Q: What does DFT (r2SCAN) give for the neutral phosphorus vacancy in GaMg$_{2}$PN$_{4}$ in Pmn2$_{1}$ (P-rich limit)?
A: The unrelaxed formation energy E$_{f}$ is 13.85 eV and the change in total magnetic moment is 1 μB.

Q: What does r2SCAN+rVV10 give for a neutral Te vacancy in Cu2ZrTe3 in C2/m (site 4i at 0.42 0 0.64, Te-rich)?
A: The unrelaxed formation energy E$_{f}$ is 4.06 eV and the change in total magnetic moment is 0.0 μB.